Calculated properties

Formula; Space group; System; Functional; Remark; Result
polar o-phase (Pca21) ZrO₂ (011) film with 12 layers of metal ions and vacuum on both sides; -; polar axis along c, clean surfaces; r2SCAN+rVV10; "not checked against measurements; it may have no barrier to the lower form; only metastable"; "d_1,2 (cation layers numbered from the P+ surface) 1.685 Å; d_2,3 (cation layers numbered from the P+ surface) 1.983 Å; d_3,4 (cation layers numbered from the P+ surface) 1.526 Å; d_4,5 (cation layers numbered from the P+ surface) 1.938 Å; d_5,6 (cation layers numbered from the P+ surface) 1.754 Å; d_6,7 (cation layers numbered from the P+ surface) 1.846 Å"
α-cristobalite SiO2(101) with 4.9 single silanols per nm²; -; etch step (*NH)SiF3 + HCl(g) → *NH2 + SiClF3(g) (HCl breaking the last Si-N back bond), 1.63 nm² cell; HSE06-D3(BJ)//r2SCAN+rVV10; the reference surface relaxed to a lower form; "computed gap between the highest occupied and lowest unoccupied levels of the thin slab before reaction, including surface states 7.25 eV; vacuum-aligned HOMO level of the starting slab -8.71 eV; lowest unoccupied level of the slab relative to the vacuum level before reaction -1.47 eV; computed thin-slab band gap including surface states after the reaction step and removal of any gaseous product 6.97 eV; highest occupied orbital energy ε_HOMO of the slab relative to E_vac (post-step, any volatile product removed) -8.25 eV; slab LUMO energy vs. vacuum after reaction, with any gas-phase product removed -1.28 eV"
(2×1)-reconstructed Ge(100) surface with each dimer atom capped by one H; -; "surface Ge atom (bonded to H and 2 Ge, and to O of the adsorbate; 0.1 Å above the adsorbate-free surface's top heavy atom; one of 2 alike) beside reacted O2 (inserted into a surface Ge-Ge bond), adsorbate coverage of 0.78 per nm²"; r2SCAN ΔSCF on r2SCAN+rVV10 geometries; "a 3p hole stands in for the 3d one; other products may be lower"; "Ge 3d5/2 core-level binding energy (CLBE, from the surface's pre-adsorption vacuum level, aligned to one measured peak) 34.33 eV; ΔEB(Ge 3d5/2) relative to the substrate line 0.68 eV; ΔBE_initial(Ge 3d5/2) vs. substrate peak 0.22 eV; Ge 3d5/2 XPS shift due to final-state effects, measured from the substrate's own peak 0.46 eV"
aluminum nitride (AlN); -; Li substituting for Al adjacent to Be substituting for Al (Li(Al)–Be(Al)), ground-state structure at each charge state q; DD-r2SCAN; "the spin is unsure; not checked against measurements"; "minimum principal component of the elastic dipole tensor for q = 0 (positive = expansive) -0.3 eV; middle principal value of the elastic dipole tensor Pij at q = 0 (positive = expands the crystal) 1.0 eV; P1 in the 0 charge state (elastic dipole principal values ordered P1 ≥ P2 ≥ P3, positive for dilatation of the crystal) 2.0 eV"
polar o-phase (Pca21) Hf₀.₅Zr₀.₅O₂ (111) film with 2 layers of metal ions and vacuum on both sides; -; polar along c, Hf and Zr ordered in alternate layers, positive face with 4 adsorbed H₂O minus 1 H⁺, negative face with 4 adsorbed H₂O plus 1 H⁺, all per 45 Å²; r2SCAN+rVV10; "not checked against measurements; some molecules are loosely bound and turn easily; sensitive to the arrangement of H; the k-mesh can miss a band edge"; electron affinity E_vac − EC on the side with negative bound polarization charge 0.73 eV
lone Na atom on unsupported monolayer 1H-MoS₂ with one S vacancy on the upper face, under 6% in-plane biaxial tension; -; -; rev-vdW-DF2 on r2SCAN+rVV10 geometries; not checked against measurements; "through-sheet diffusion barrier from above, starting at the landing site 3.64 eV; Ea for penetration of the sheet from below, from the landing site 3.50 eV"
hydrogenated amorphous silicon, with 10% H (modelled as H12Si108); -; reaction Si-H + HBr → Si-Br + H2 of one molecule with one Si-H bond, at one 1.5 Å bond picked for a low product, with the attacked Si bonded to 1 H and 3 Si, and the leaving H to 1 Si; PBE0-D3(BJ) on r2SCAN+rVV10 geometries; "barely checked against measurements; a learned potential made the glass; some cells of the glass have a lower form; probably about 0.2 eV too low, to judge by coupled cluster on molecules"; E(TS) − E(free molecule) − E(empty glass) 0.83 eV
clean (110) face of TiO₂ in the rutile structure; -; "O atom (in C5H7O2; bonded to C, and to Ti of the surface; one of 2 alike) of reacted acetylacetone (enol) (split into C5H7O2 (on Ti) and H (on O)), adsorbate coverage of 0.87 per nm²"; r2SCAN on r2SCAN+rVV10 geometries; other products may be lower; "Bader effective charge of oxygen in the ground state -1.22 e; O Bader charge (core-hole state, incl. hole charge) -0.74 e; core-hole-induced increase in the adsorbate's Bader electron count (overestimates CT) 0.27; range of initial-state O 1s core-level shifts among like atoms (max − min) 0.06 eV"
4H-SiC(000-1) surface with each topmost C atom terminated by one H atom; -; etch step (*Si)3CH + CH3(g) → (*Si)3C• + CH4(g) (CH3• taking H), in-plane cell area of 0.98 nm²; transition-state theory on HSE06-D3(BJ)//r2SCAN+rVV10 with a CCSD(T) cluster correction; "this method missed its lab check on barriers; on the hexagonally stacked one of this polytype's two terraces; semilocal DFT tends to lower or remove radicals' barriers"; "log base 10 of the number of barrier crossings per second per open site from the gas at 25 °C and 1 Torr -1.7; log base 10 of the number of barrier crossings per second per open site from the gas at 250 °C and 1 Torr 0.7; log base 10 of the number of barrier crossings per second per open site from the gas at 600 °C and 1 Torr 2.2; log10 of the forward rate constant (s⁻¹) at 25 °C, starting from the adsorbed reactant 3.9"
rutile germanium dioxide; P4₂/mnm, tetragonal; F substituting for O adjacent to Al substituting for Ge (F(O)–Al(Ge)), charge 0, atom: O with 2 Ge at 1.86 to 1.87 Å and 1 Al at 1.87 Å, 1.9 Å from the defect; r2SCAN ΔSCF; such values missed their lab check; "O 1s core-level shift relative to the perfect crystal -0.39 eV; O 1s BE shift due to initial-state effects, relative to the perfect lattice -0.60 eV; final-state contribution to the O 1s core-level shift relative to the perfect crystal 0.21 eV"
magnesium oxide (MgO); -; B substituting for Mg adjacent to Al substituting for Mg (B(Mg)–Al(Mg)), charge +1, Cs symmetry, local vibrational mode: the 3rd highest of 3; DFT (r2SCAN); its lab check passed, but had no case like this; "vibrational frequency in the harmonic approximation 763 cm^-1; harmonic vibrational frequency with the defect's ¹¹B replaced by ¹⁰B 785 cm^-1; harmonic vibrational frequency with ¹⁸O substituted for ¹⁶O at an O site 1.55 Å from the defect B atom 759 cm^-1"
calcium and zirconium co-doped AlN, hexagonal BN-like polymorph with planarity enforced, 16.7% and 16.7% of cation sites respectively; -; wz (0001) in-plane lattice, ε∥ = +3%, 1 SQS, Al₃₂Ca₈Zr₈N₄₈; r2SCAN+rVV10; -; "V/N_cation 22.67 Å3; c/a ratio 1.327; (σxx + σyy)/2 with z along the plane normal, tensile positive -8.0 GPa"
amorphous In-Ga-Zn oxide (In:Ga:Zn = 1:2:1); -; "Ga atom (bonded to 5 O; 3.07 Å from the defect) at interstitial H (charge +1; as a hydroxyl; nearest metals Zn at 2.2 Å, Zn at 2.6 Å, Ga at 2.7 Å, Ga at 2.8 Å and In at 2.9 Å)"; DFT (r2SCAN); "not checked against measurements; a learned potential made the glass; without the cell's charged background, about 0.2 eV higher per unit of positive charge; with the core hole its sign may differ"; "Ga 1s binding energy shift in the initial-state approximation, relative to the Ga mean in the pristine film 0.09 eV; initial-state ΔBE(Ga 1s) vs. the same atom without the defect -0.01 eV"
non-crystalline Si₃N₄ with surface concentrations [NH₂] = 4.3 nm⁻² and [NH] = 4.3 nm⁻²; -; "etch step (*N)SiF3 + H2O(g) → *NH + SiF3(OH)(g) (H2O breaking the last Si-N back bond; once the site has reacted with 2 HF), Si site, reactant r(Si-F) = 1.58, 1.58, 1.58 Å and r(Si-N) = 1.67 Å, rupture of the 1.67 Å bond, A_cell = 1.16 nm²"; r2SCAN+rVV10; "its edge-sharing tetrahedra may be unusually reactive; one patch of a glass that a learned potential made; one site of one small amorphous model; the surface is metastable, as it has a lower form"; length of the new nitrogen–hydrogen bond in the reaction product 1.01 Å
amorphous In-Zn oxide (In:Zn = 5:1); -; O atom (bonded to 3 In and 1 Zn at 1.93 to 2.30 Å), defect-free, quenched sample 4; DFT (r2SCAN); "such values missed their lab check; a learned potential made the glass"; "nuclear quadrupole coupling constant C_Q of ¹⁷O 3.84 MHz; quadrupolar asymmetry 0.69"
α-alumina; -; H interstitial defect adjacent to C substituting for O (Hᵢ–C(O)), M_tot = 1 μ_B at q = -2, M_tot = 0 μ_B at q = -3; hybrid DFT (HSE06); "one charge is never the lowest (negative U); the pair isn't bound at some charges"; "(2−/3−) charge transition level above the VBM 5.38 eV; (2−/3−) charge transition level below the CBM 2.74 eV"
OH-terminated Si(111) (one OH per surface Si atom); -; "band of the skeletal bend at Mo bonded to Cl and three O (mixed with the torsion of OH bonded to Si; 2 modes per cell) at the reacting site after the step O-H* + MoO2Cl2 → O-MoO2Cl* + HCl, simulation cell of 1.2 nm²"; DFT-PBEsol; "an idealized termination; the product may have lower forms"; ω_harm (intensity-weighted mean) 366 cm^-1
diffusion of Au along the coincidence interface between Cu(111) and Ti-terminated TiN(111); -; 4:3 surface unit cells, twist angle 30°, in-plane strain in TiN of -2.4% and -2.4%; DFT-PBEsol; "the same calculation in r2SCAN missed its lab check; an idealized interface"; energy change on segregation from the lowest-energy site in bulk Cu (negative if energetically favourable) -0.25 eV
amorphous form of Ga₂O₃; -; "O atom (bonded to 3 Ga; 2.61 Å from the defect) at an O vacancy (charge 0; the missing O was bonded to 3 Ga; nearest metals Ga at 1.4 Å, Ga at 1.5 Å, Ga at 2.8 Å, Ga at 3.2 Å and Ga at 3.3 Å)"; DFT (r2SCAN); "such values missed their lab check; a learned potential made the glass"; "nuclear quadrupole coupling constant C_Q of ¹⁷O 6.04 MHz; quadrupolar asymmetry 0.49"
carbon-doped c-BN (F-43m) (C on 6.25% of N sites, 5.3×10²¹ C atoms per cm³); -; periodic charge-neutral doping, pristine r2SCAN lattice constants, SOC not included; LAK on r2SCAN geometries; not checked against measurements; "shift of the lowest VBM sublevel (doped − undoped) -1.260 eV; spectral weight of the lowest VBM-derived level 14 %; Ev(doped) − Ev(undoped) for the second-lowest sublevel of the split edge 0.572 eV; spectral weight carried by the second-lowest component of the split valence band maximum 85 %"
monoclinic HfO₂ (-111) surface after fluorination (18.3 × 10¹⁴ F atoms/cm²); -; "C atom (bonded to 3 H and C; 1.4 Å above the adsorbate-free surface's top heavy atom) of intact adsorbed ZnEt2, adsorbate coverage of 0.76 per nm²"; HSE06 ΔSCF on r2SCAN+rVV10 geometries; "its lab check passed, but had no case like this; the surface is metastable, as it has a lower form; a bond of the surface opens"; C 1s core-level binding energy (CLBE, from the surface's pre-adsorption vacuum level, aligned to one measured peak) 290.29 eV
the gas-phase ligand exchange Ta(N(CH3)2)5 + AlH(CH3)2 → TaH(N(CH3)2)4 + Al(N(CH3)2)(CH3)2; -; -; ωB97X-D3(BJ); -; "ΔSTS (298 K, 1 bar, singlet, step 2 of 2, vs. separated reactants) -231.2 J/(mol K); ΔE_ZPE (separated reactants → transition state of singlet step 2 of 2) 20.0 kJ/mol"
aqueous cleavage of the Si-Si bond of Si(NH2)3-SiH3 (a cluster model of silicon-rich nitride) by water; -; +3 explicit H2O, pure H2O, associative; ωB97M-V/SMD//B3LYP-D4; this method missed its lab check; "relative electronic energy of the pre-reactive complex (separated reactants set to zero) -40.8 kJ/mol; electronic energy of TS1 (Si–O bond formation and H transfer) relative to the separated reactants 20.4 kJ/mol; Eel(INT1, adduct) − Eel(separated reactants) -76.4 kJ/mol; Eel(TS2, Si–Si breaking) − Eel(separated reactants) -15.7 kJ/mol; electronic energy of the post-cleavage intermediate Int2 (new ligand on the central atom) relative to the separated-reactant asymptote -27.8 kJ/mol; electronic energy of the hydrogen-transfer transition state (TS3) referenced to the infinitely separated reactants -17.9 kJ/mol"
H₂* dissociation to 2 H* on PF₃/Ir(111) at a coverage of 2.9 PF₃/nm²; -; A = 1.03 nm²; rev-vdW-DF2; "a stray imaginary mode, so a lower structure may lie near; the saddle is mainly another motion than the bond's breaking"; "H–H separation in the transition state of the bond undergoing scission 0.77 Å; magnitude of the imaginary vibrational wavenumber at the saddle point, slab kept rigid 285 cm^-1; total net Bader charge of the adsorbed species in the TS geometry 0.02 e; ΔZPE‡ (forward) 0.00 eV"